First-principles data

Crystal  Space group  System  Method  Remark  σ_n(T = 300 K) for direct multiphonon capture of an electron at a defect of charge +4 [cm²]  σ_n(T = 150 K) for direct multiphonon capture of an electron at a defect of charge +4 [cm²]  σ_n(T = 450 K) for direct multiphonon capture of an electron at a defect of charge +4 [cm²]  Direct multiphonon electron capture coefficient at 300 K for the defect in charge state +4 [cm³/s]  Apparent activation energy for thermally activated electron capture, from σ_n(T) near 300 K, capture at charge +4 [eV]
MgO (magnesium oxide)  Fm-3m  sulfur substitutional on oxygen, net spin 0 μB at charge +4 and 1 μB at charge +3  HSE06 + one-dimensional multiphonon theory  one charge is never the lowest (negative U); an unsure charge correction; the carrier changes its orbital on the way; one vibration describes it poorly; from an extrapolated curve; other routes probably dominate; such values missed their lab check badly, and real capture can be far faster  7.3e-21  1.8e-21  5.4e-20  1.4e-13  0.10